{"compound": "Fr₂ZrW₃O₁₂", "space_group": "C2, monoclinic", "system": "native oxygen interstitial", "method": "r2SCAN with HSE06 band edges", "transition level above valence band (0/-2) [eV]": 2.52, "transition level below conduction band (0/-2) [eV]": 1.86}